Simulation summary

InGaAs₂, Ga primary knock-on atom (PKA), CuAu-ordered zinc-blende lattice, recoiling atom coordinated by 4 As, 144-atom supercell at 0 K, launched along [-0.41 -1 -0.02] (41° from the nearest bonded neighbour), 1.3 Å impact parameter on the As atom 4.7 Å ahead, one trajectory, recoil energy 24.8 eV | r²SCAN molecular dynamics | potential energy over the perfect crystal's (at 58.98 fs) 9.29 eV | potential energy over the perfect crystal's (at 88.17 fs) 10.18 eV | potential energy over the perfect crystal's (at 131.69 fs) 15.37 eV | potential energy over the perfect crystal's (at 199.23 fs) 18.17 eV | potential energy over the perfect crystal's (at 292.18 fs) 16.31 eV | potential energy over the perfect crystal's (at 438.83 fs) 14.52 eV